compound & system & functional & remark & result \\
\hline
V_O near the a-Al$_{2}$O$_{3}$/a-InGaZnO$_{4}$ interface & interface 2, depth 2.5 Å into a-InGaZnO$_{4}$, CN(Ga) = 1, CN(In) = 2, CN(Zn) = 1, Fermi energy at the a-InGaZnO$_{4}$ VBM, molecular O$_{2}$ as reference & DFT (r2SCAN) & one site in one model; a nearby site is lower; a lower state of another sort isn't counted; not checked against measurements & E$_{form}$(q = +1) 3.32 eV \\
interstitial O near the interface of HfO$_{2}$/SiO$_{2}$ on Si(001) & 0.6 Å into the Si from interface 1, the upper (001) face of Si against SiO2, bonded to 2 Si at charge 0, bonded to 2 Si at charge -2, Fermi level at the VBM of Si, against O2 molecules & hybrid DFT (HSE06) & one site in one model; not checked against measurements & E$_{form}$(q = -1) -0.05 eV; E$_{form}$(q = -2) 0.72 eV \\